uncovered (111) face of iridium, Cl atom (bonded to 3 Ir of the surface) of the adsorbed product of the step TiCl4 → TiCl3* + Cl*, at a coverage of 0.98/nm²
functional: r²SCAN on r²SCAN+rVV10 geometries
remark: the product may have lower forms
ground-state Bader charge of Cl: -0.35 e
Bader atomic charge q(Cl) in the core-hole final state, hole charge counted: 0.02 e
ΔN_Bader of the adsorbate (core-hole state minus ground state, overestimates charge transfer): 0.68

bare α-Al2O3(0001), Cl atom (bonded to Al of the surface; one of 2 alike) of reacted WOCl4 (split into Cl2OW (on Al and O) and 2 × Cl (on Al)), coverage 0.73 per nm²
functional: r²SCAN on r²SCAN+rVV10 geometries
remark: other products may be lower
ground-state Bader charge of Cl: -0.83 e
Bader atomic charge q(Cl) in the core-hole final state, hole charge counted: 0.02 e
ΔN_Bader of the adsorbate (core-hole state minus ground state, overestimates charge transfer): 0.14
initial-state ΔBE(Cl 2p3/2) range across like atoms (max − min): 0.26 eV